Computed values

crystal  symmetry  system  functional  remark  result
tetragonal WB  -  -  RPBE  not checked against measurements  Sharvin conductance per unit area through the (001) plane 0.562 ×10¹⁵ S/m²; Sharvin conductance per unit area through the (100) plane 0.768 ×10¹⁵ S/m²; Sharvin conductance per unit area through the (110) plane 0.739 ×10¹⁵ S/m²; Sharvin conductance per unit area through the (101) plane 0.764 ×10¹⁵ S/m²; Sharvin conductance per unit area through the (111) plane 0.738 ×10¹⁵ S/m²; orientation-averaged ballistic conductance per unit area 0.705 ×10¹⁵ S/m²
In1 Lu2 Ni2  No. 65  cell chosen so that a < b  DFT-PBEsol  not checked against measurements  Sharvin conductance per unit area through the (111) plane 0.680 ×10¹⁵ S/m²; orientation-averaged ballistic conductance per unit area 0.573 ×10¹⁵ S/m²
Li1 Rh3  No. 44  -  RPBE  not checked against measurements  Sharvin conductance per unit area through the (111) plane 1.26 ×10¹⁵ S/m²; orientation-averaged ballistic conductance per unit area 1.11 ×10¹⁵ S/m²
B4 Nb3  No. 71  -  DFT-HSE06  not checked against measurements  Sharvin conductance per unit area through the (111) plane 0.719 ×10¹⁵ S/m²; orientation-averaged ballistic conductance per unit area 0.702 ×10¹⁵ S/m²